Computed values

formula, case, theory, remark, shortest I–Ti bond length between adsorbate and surface [Å], d_max(Al-I) within the adsorbate [Å]
AlI3/Al-terminated Al3Ti(110) with an Ti precoverage of 17.9 nm⁻², cell cross-section 1.4 nm^2, rev-vdW-DF2, the surface itself rearranges; the program warned about an electronic state; an adsorbate has partly split; it may split as it lands, 2.78, 3.08